{"formula": "silicon", "sg": "Fd3̄m", "case": "(111) cleavage, cleaved between atomic layers spaced 2.36 Å apart", "xc": "HSE06 on r²SCAN geometries", "remark": "not checked against measurements", "relaxed work of separation W_sep in the 1×1 surface cell (both surfaces combined) [J/m^2]": 3.20}